Q: What does LAK on r²SCAN geometries give for an O atom (neighbours Ga at 1.86 Å (which has 4 O), Zn at 1.96 Å (4 O), Zn at 2.00 Å (4 O), Zn at 2.24 Å (4 O); 2.81 Å from the defect) at interstitial H (charge -1; as H on metal; nearest metals Zn at 1.6 Å, Ga at 2.0 Å, Zn at 3.0 Å, Zn at 3.1 Å and In at 3.2 Å) in amorphous InGaZnO4 of low density (5.53 g/cm³) (remark: such values missed their lab check; a learned potential made the glass; usually not the lowest form at this charge)?
A: The ¹⁷O quadrupole coupling C_Q (eQV_zz/h) is -2.39 MHz and the EFG tensor asymmetry is 0.64.

Q: What does r²SCAN+rVV10 give for the reaction Si-O + HCl → Si-Cl + H-O of one molecule with one Si-O bond in OSG (SiCOH) with two methyl groups per three Si atoms (modeled as Si27C18O45H54) (precursor state, intact molecule beside a representative 1.62 Å bond in a 139° Si–O–Si bridge, target Si bound to 4 O, departing O to 2 Si) (remark: the glass is a bond-switching model)?
A: The internuclear distance r between the attacked silicon and the leaving oxygen is 1.62 Å, the Si–Cl_mol distance at the attacked Si is 5.97 Å, the Cl(molecule)–H(transferred) distance is 1.30 Å and the d(O_leaving–H_transferred) is 5.59 Å.

Q: What does scalar-relativistic PBE0 give for a two-atom system of uncharged As and Mo in free space (pair energy minus the sum of the isolated-atom energies, lowest state found) (remark: not checked against measurements)?
A: The interatomic potential at 0.3 Å is 8739.8 eV, the interatomic potential at 0.35 Å is 5862.6 eV, the interatomic potential at 0.4 Å is 4062.6 eV, the interatomic potential at 0.45 Å is 2933.7 eV, the interatomic potential at 0.5 Å is 2149.7 eV and the interatomic potential at 0.6 Å is 1132.4 eV.

Task: estimate the rev-vdW-DF2//r²SCAN+rVV10 result for the reaction HfCl4 → HfCl3* + Cl* at a full inhibitor layer of acetylacetone (enol) (bound by Hacac → C5H7O2* + ½ H2; 2.4 per nm²), less one molecule per cell, on bare Pt(111) surface (1.67 nm² supercell) (remark: not checked against measurements; from a constrained structure, not a true saddle).
Answer: energy of the transition state with respect to the separated reactants -1.33 eV, activation energy from the adsorbed state 0.32 eV and transition-state energy difference between the inhibited and uninhibited surfaces (inhibited − uninhibited, each at its best site) -0.13 eV

Q: What does optB88-vdW//r²SCAN+rVV10 give for the reaction BuCCH → C6H9* + H* (by C-H scission; BuCCH = 1-hexyne) on bare Ru(0001) (1.01 nm² cell) (remark: not checked against measurements)?
A: The ΔE, separated reactants → adsorbed products is -3.21 eV.

Q: What does r²SCAN+rVV10 give for a brookite TiO2 supercell of 16 formula units with 2 Ti replaced by Al and 1 O removed (stress-free P1 structure, lowest-energy arrangement identified) (remark: not checked against measurements; the brookite cell's phonons weren't tested)?
A: The avg. bond distance for Al is 1.870 Å, the effective CN of Al atoms is 5.4, the avg. bond distance for Ti is 1.931 Å and the effective CN of Ti atoms is 5.5.

Q: What does RPBE//r²SCAN+rVV10 give for the reaction C3H8(g) → CH(CH3)2* + H* (dissociative adsorption; CH(CH3)2 goes to the Si atom and H to the C atom) at an atom of a step's edge and a top atom bonded to it (bare Si and bare C) on stepped (000-1) surface of 4H-SiC (bilayer step height), all other surface sites capped by H (2.62 nm² surface cell) (remark: r2SCAN+rVV10 missed its lab check on barriers)?
A: The activation barrier relative to the adsorbed state is 1.76 eV, the ETS − E(separated reactants) is 2.00 eV, the reverse barrier is 3.13 eV and the overall energy barrier (largest rise from any state to a later one) is 2.00 eV.

Q: What does r²SCAN give for Na on Ru's site in amorphous Ru50Ta50 (mean over sites) (remark: not checked against measurements; a learned potential made the glass; only 1 site gave a value; sites were chosen for an easy hop of the host's atom)?
A: The binding energy with an adjacent ruthenium vacancy, positive when binding is favorable is 0.28 eV and the ΔE‡ for the hop into a neighboring Ru vacancy is 0.19 eV.

Q: What does TASK give for D019 Al3Y (remark: not checked against measurements)?
A: The a-axis ρ₀λ figure of merit in the constant-mean-free-path approximation is 25.6 ×10⁻¹⁶ Ω m², the ρλ along the c axis at constant λ is 10.9 ×10⁻¹⁶ Ω m² and the (ρ₀λ)_avg, average over transport directions, constant mean free path is 17.7 ×10⁻¹⁶ Ω m².

Q: What does ωB97M-V/SMD//B3LYP-D4 with no outer waters and a literature proton hydration energy give for the ionization of [Co(C3H4N2)(H2O)5]²⁺ in water to H⁺ and the conjugate base [Co(C3H4N2)(OH)(H2O)4]⁺ (ligand, in any protonation state: imidazole) (remark: this method missed its lab check; the method's mean absolute error on like measurements is 4.1 log units)?
A: The pKa value at 25 °C is 9.4 and the standard molar Gibbs energy of reaction at 25 °C is 53.7 kJ mol⁻¹.

Q: What does r²SCAN+rVV10 give for the reaction O-H* + TaCl5 → O-TaCl4* + HCl at a full inhibitor layer of (dimethylamino)trimethylsilane (bound by SiMe3(NMe2) + H* → SiC3H9* + C2H7N; 2.8 per nm²), less one molecule per cell, on a-SiO2 (4.1 OH/nm²) (1.45 nm² supercell) (remark: not checked against measurements; one patch of a glass that a learned potential made; the slab has a lower form)?
A: The energy of the transition state with respect to the separated reactants is 0.00 eV, the activation energy from the adsorbed state is 0.85 eV, the transition-state energy difference between the inhibited and uninhibited surfaces (inhibited − uninhibited, each at its best site) is 0.42 eV, the ΔE, separated reactants → adsorbed products is -0.52 eV and the reaction energy including product desorption, relative to the separated reactants is -0.05 eV.

Q: What does transition-state theory on r²SCAN+rVV10 give for the reaction HfCp2Cl2 → Hf(C5H5)2Cl* + Cl* (HfCp2Cl2 = dichlorobis(cyclopentadienyl)hafnium) on bare TiN(100) slab (A = 1.16 nm², P = 10 Pa) (remark: this method missed its lab check on sticking probabilities)?
A: The log10(ν / s⁻¹) of the reaction out of the adsorbed state at 250 °C is 12.3 and the lg(k/s⁻¹) for the reaction starting from the adsorbed state, 250 °C is 7.8.

Task: estimate the optB88-vdW//rev-vdW-DF2 result for Al(N(CH3)2)2* + RhCl(PF3)2* → Al(N(CH3)2)2Cl* + Rh(PF3)2* on the Al/Rh-terminated RhAl(110) surface (remark: the same calculation in rev-vdW-DF2 missed its lab check; only an estimate, as no saddle converged; further bonds break past the saddle).
Answer: E_act vs. separately adsorbed reactants 1.23 eV

Task: estimate the rev-vdW-DF2 on r²SCAN+rVV10 geometries result for single Mo atom on freestanding pristine monolayer WSe2 in the 1H phase (remark: not checked against measurements; a trap on the path costs more to leave; assumes that the spin changes freely).
Answer: trans-sheet penetration energy barrier measured from the as-landed position 0.29 eV

Q: What does ωB97M-V without VV10//ωB97X-D3(BJ) give for gaseous Rh(hfac)(C2H4)2 (name: bis(ethylene)(hexafluoroacetylacetonato)rhodium) (remark: not checked against measurements)?
A: The rotationally averaged electronic polarisability in the static limit is 23.5 Å3.

Task: estimate the B2GP-PLYP-D3(BJ)//ωB97X-D3(BJ) result for gaseous BCl2(NHtBu) (name: (tert-butylamino)dichloroborane) (remark: not checked against measurements; the ion is at best metastable; a dipole-bound anion wouldn't show in this basis).
Answer: adiabatic electron affinity Eea -0.65 eV